First-principles data

| formula | case | functional | magnetic moment summed over the atomic spheres of the SiBr at 9.35 fs [Bohr magnetons] | magnetic moment summed over the atomic spheres of the SiBr at 19.14 fs [Bohr magnetons] | magnetic moment summed over the atomic spheres of the SiBr at 29.24 fs [Bohr magnetons] | magnetic moment summed over the atomic spheres of the SiBr at 39.75 fs [Bohr magnetons] | magnetic moment summed over the atomic spheres of the SiBr at 52.6 fs [Bohr magnetons] | magnetic moment summed over the atomic spheres of the SiBr at 64.23 fs [Bohr magnetons] |
|---|---|---|---|---|---|---|---|---|
| H-terminated Si(100)-(2×1) (initially one H per dimer atom) with 5.1 H atoms per nm² replaced by Br | recoil ejection of SiBr from the surface, SiBr group with 3 Si–Si bonds to the solid and its Si at 2.08 Å below the outermost atom, launched as a whole with 17.54 eV along the outward normal, 1.18 nm² surface cell, T = 0 K, single trajectory | r²SCAN molecular dynamics | 0.00 | 0.00 | 0.00 | 0.24 | 0.15 | 0.13 |